Task: estimate the r2SCAN+U result for Cu2FeSc3O7 (R3m).
Answer: site magnetic moment (max.) 3.78 μB, magnetization 0.00 T and E(lowest non-FM order) − E(FM) -242 meV per magnetic atom

Task: estimate the r2SCAN+U result for Fe23O32 (Cm).
Answer: site magnetic moment (max.) 3.94 μB, magnetization 0.77 T and E(lowest non-FM order) − E(FM) -187 meV per magnetic atom

Q: What does r2SCAN meta-GGA give for Mn2Ni3Si3 (P63/mmc)?
A: The site magnetic moment (max.) is 3.10 μB, the magnetization is 0.00 T, the abs(P(E_F)) is 0.00 % and the E(lowest non-FM order) − E(FM) is -22 meV per magnetic atom.

Q: What does HSE06 hybrid DFT give for Y2VMoO6 (P21/c)?
A: The site magnetic moment (max.) is 1.60 μB, the magnetization is 0.00 T and the E(lowest non-FM order) − E(FM) is -31 meV per magnetic atom.

Q: What does r2SCAN+U give for YCoMnF7 (P212121)?
A: The site magnetic moment (max.) is 4.23 μB, the magnetization is 0.00 T and the E(lowest non-FM order) − E(FM) is -12 meV per magnetic atom.

Task: estimate the r2SCAN meta-GGA result for VMo3N4 (P63mc).
Answer: site magnetic moment (max.) 0.91 μB, magnetization 0.04 T, abs(P(E_F)) 50 % and E(lowest non-FM order) − E(FM) 7 meV per magnetic atom

Q: What does r2SCAN meta-GGA give for Ca2Ni9O13 (Cm) (remark: the magnetic order is undecided)?
A: The site magnetic moment (max.) is 1.62 μB, the magnetization is 0.10 T, the abs(P(E_F)) is 95 % and the E(lowest non-FM order) − E(FM) is -33 meV per magnetic atom.

Q: What does HSE06+D3 give for CmPS3 (P-1)?
A: The site magnetic moment (max.) is 6.69 μB, the magnetization is 0.00 T and the E(lowest non-FM order) − E(FM) is -6 meV per magnetic atom.